Computed values

intermetallic NiRu3Al4 (space group Im-3m)
functional: PBEsol
lattice parameter a: 5.901 Å

tin germanide SnGe2 (space group P3m1)
functional: PBE
lattice parameter a: 4.289 Å
lattice parameter c: 10.52 Å
ρ: 5.231 g/cm^3
average nearest-neighbor distance ⟨dNN⟩: 2.590 Å
shortest distance between non-H atoms: 2.499 Å

γ-germanium nitride
functional: PBEsol
lattice parameter a: 8.233 Å
ρ: 6.521 g/cm^3
average nearest-neighbor distance ⟨dNN⟩: 1.925 Å
mean interatomic distance between germanium and its 4 nearest neighbouring atoms: 1.962 Å
experimental value: a = 8.213 Å (γ, spinel), density 6.57 g/cm³ (γ, spinel)

Pb3S2Se (space group P-3m1), Bi(Se), site fraction 1/4
functional: LDA
lattice parameter a: 4.183 Å
mean distance between the dopant and its 6 nearest neighbours: 3.073 Å

δ′-Ti2N (space group I41/amd), C substituting for N, 1 in 10
functional: PBE
lattice parameter a: 4.155 Å
lattice parameter c: 8.887 Å
mean distance between the dopant and its 6 nearest neighbours: 2.087 Å
lattice volume change on a per-atom basis: 0.598 %

HfNi2Si2 (space group I4/mmm)
functional: PBEsol
lattice parameter a: 3.710 Å
lattice parameter c: 9.602 Å

zinc-blende boron phosphide, Si(B), site fraction 1/27
functional: PBE
lattice parameter a: 4.576 Å
mean distance between the dopant and its 4 nearest neighbours: 2.175 Å
lattice volume change on a per-atom basis: 1.817 %

SiGeO4 (space group I41md)
functional: r2SCAN
lattice parameter a: 6.082 Å
lattice parameter c: 5.556 Å
ρ: 5.323 g/cm^3
average nearest-neighbor distance ⟨dNN⟩: 1.785 Å
shortest interatomic distance: 1.761 Å

magnesium cadmium zinc oxide MgCdZnO3 (space group P3m1), In(Zn), site fraction 1/4
functional: PBE
lattice parameter a: 3.167 Å
lattice parameter c: 7.945 Å
mean distance between the dopant and its 6 nearest neighbours: 2.223 Å
lattice volume change on a per-atom basis: 3.903 %

intermetallic RhPt (space group R-3m)
functional: PBEsol
lattice parameter a: 2.729 Å
lattice parameter c: 13.28 Å
ρ: 17.33 g/cm^3
average nearest-neighbor distance ⟨dNN⟩: 2.717 Å
shortest interatomic distance: 2.717 Å

magnesium oxide (space group Fm-3m)
functional: PBE
lattice parameter a: 4.247 Å
ρ: 3.495 g/cm^3
average nearest-neighbor distance ⟨dNN⟩: 2.123 Å
shortest interatomic distance: 2.123 Å
experimental value: a = 4.213 Å (face-centred cubic), density 3.58 g/cm³ (periclase, 298 K)

Ag2ZnSnTe4 (space group I-4), Ga substituting for Sn, 1 in 4
functional: PBEsol
lattice parameter a: 6.281 Å
lattice parameter c: 12.43 Å
mean distance between the dopant and its 4 nearest neighbours: 2.642 Å
lattice volume change on a per-atom basis: -1.683 %

palladinite (palladium(II) oxide)
functional: PBE
lattice parameter a: 3.088 Å
lattice parameter c: 5.407 Å
experimental value: a = 3.043 Å (tetragonal)

rutile GeO2 (space group P42/mnm), under -0.5% of biaxial strain in the (001) plane
functional: PBEsol
lattice parameter a: 4.405 Å
lattice parameter c: 2.896 Å
experimental value: unstrained GeO2 (tetragonal, P42/mnm): a = 4.388, c = 2.859 Å (X-ray diffraction)

GeSi2N4 (space group Pm), Al(Ge) (site 1 of 2), site fraction 1/4
functional: PBEsol
lattice parameter a: 7.770 Å
cell parameter along the b axis: 2.963 Å
lattice parameter c: 7.773 Å
mean distance between the dopant and its 4 nearest neighbours: 1.831 Å
lattice volume change on a per-atom basis: 0.311 %

tetragonal PbTiO3 (space group P4mm), Bi substituting for Ti, 25% Bi
functional: PBEsol
lattice parameter a: 3.892 Å
lattice parameter c: 4.673 Å
mean distance between the dopant and its 5 nearest neighbours: 2.158 Å
lattice volume change on a per-atom basis: 12.49 %

MgInAlO4 (space group R3m), Si substituting for Al, 1 in 4
functional: PBEsol
lattice parameter a: 3.303 Å
lattice parameter c: 25.17 Å
mean distance between the dopant and its 5 nearest neighbours: 1.769 Å
lattice volume change on a per-atom basis: 1.125 %

platinum palladium silicide PtPdSi2 (space group Pmc2_1)
functional: LDA
lattice parameter a: 3.530 Å
cell parameter along the b axis: 5.937 Å
lattice parameter c: 5.515 Å

ordered Si1.5Ge1.5N4 (space group Pm), C(N) (site 5 of 8), x_C = 12.5%
functional: PBE
lattice parameter a: 7.958 Å
cell parameter along the b axis: 3.054 Å
lattice parameter c: 7.907 Å
mean distance between the dopant and its 3 nearest neighbours: 1.836 Å
lattice volume change on a per-atom basis: 2.767 %

TlAlPAs (space group P3m1)
functional: PBEsol
lattice parameter a: 4.101 Å
lattice parameter c: 6.819 Å

L10 NiZn (space group P4/mmm)
functional: PBE
lattice parameter a: 2.715 Å
lattice parameter c: 3.283 Å
ρ: 8.515 g/cm^3
average nearest-neighbor distance ⟨dNN⟩: 2.526 Å
shortest interatomic distance: 2.526 Å
experimental value: a = 2.747, c = 3.19 Å (β1, CuAu (L1_0) type, at 50 at.% Ni, X-ray diffraction)

ZrHf2CN2 (space group P3m1), B(C), site fraction 1/4
functional: PBEsol
lattice parameter a: 3.235 Å
lattice parameter c: 7.900 Å
mean distance between the dopant and its 6 nearest neighbours: 2.297 Å
lattice volume change on a per-atom basis: 0.988 %

D023 zirconium trialuminide, Sn(Al) (site 1 of 3), site fraction 1/30
functional: PBEsol
lattice parameter a: 3.996 Å
lattice parameter c: 17.25 Å
mean distance between the dopant and its 12 nearest neighbours: 2.937 Å
lattice volume change on a per-atom basis: 0.928 %

ZrMoSe4 (space group P-6m2)
functional: r²SCAN+rVV10
lattice parameter a: 3.499 Å
lattice parameter c: 13.01 Å

rock-salt TiN (space group Fm-3m), Nb substituting for Ti, 1 in 16
functional: PBE
lattice parameter a: 4.261 Å
mean distance between the dopant and its 6 nearest neighbours: 2.171 Å
lattice volume change on a per-atom basis: 0.872 %

mercury zinc selenide Hg2ZnSe3 (space group C2), Al(Zn), x_Al = 25%
functional: r2SCAN
lattice parameter a: 6.674 Å
cell parameter along the b axis: 4.640 Å
lattice parameter c: 9.966 Å
mean distance between the dopant and its 4 nearest neighbours: 2.437 Å
lattice volume change on a per-atom basis: 0.038 %

Ge7C (space group P-43m), Si substituting for C, 1 in 4
functional: PBEsol
lattice parameter a: 5.470 Å
mean distance between the dopant and its 4 nearest neighbours: 2.462 Å
lattice volume change on a per-atom basis: 3.076 %

CaHgSb (space group P-62m)
functional: PBEsol
lattice parameter a: 7.971 Å
lattice parameter c: 4.421 Å
ρ: 7.423 g/cm^3
average nearest-neighbor distance ⟨dNN⟩: 3.077 Å
shortest interatomic distance: 3.009 Å

titanium molybdenum tin sulfide TiMo2SnS8 (space group C2/m)
functional: r2SCAN
lattice parameter a: 11.79 Å
cell parameter along the b axis: 6.646 Å
lattice parameter c: 7.400 Å
ρ: 4.140 g/cm^3
average nearest-neighbor distance ⟨dNN⟩: 2.431 Å
∠(a, c) of the conventional cell: 121.7 deg

magnesium telluride (space group Cmc2_1), Bi(Te), biaxial ε∥ = +1.5% on (10-10), doping level 1/16
functional: PBE
lattice parameter a: 4.676 Å
cell parameter along the b axis: 7.847 Å
lattice parameter c: 7.611 Å
mean distance between the dopant and its 4 nearest neighbours: 2.910 Å
lattice volume change on a per-atom basis: -0.230 %

YSc2AlN4 (space group I4/mmm)
functional: PBEsol
lattice parameter a: 4.565 Å
lattice parameter c: 8.770 Å
ρ: 4.757 g/cm^3
average nearest-neighbor distance ⟨dNN⟩: 2.140 Å
mean interatomic distance between aluminum and its 6 nearest neighbouring atoms: 2.196 Å

intermetallic Cu3Ni5 (space group I4/mmm)
functional: PBE
lattice parameter a: 5.013 Å
lattice parameter c: 7.154 Å